Calculated properties

crystal & system & theory & remark & ⁷¹Ga quadrupolar coupling constant C_Q [MHz] & asymmetry ηQ of the quadrupole coupling tensor \\
\hline
amorphous InGaZnO4 & Ga atom (bonded to 5 O; 3.92 Å from the defect) at an O vacancy holding one H (charge -1; as H on metal; the missing O was bonded to 2 Ga and 1 Zn; nearest metals Ga at 1.6 Å, Zn at 1.6 Å, Ga at 1.9 Å, Zn at 3.6 Å and Ga at 3.8 Å) & r2SCAN & such values missed their lab check; a learned potential made the glass; metals trap two of the electrons, and in HSE06 such forms are almost never as stable as charge +1; includes a lasting rearrangement of the glass & -16.1 & 0.45 \\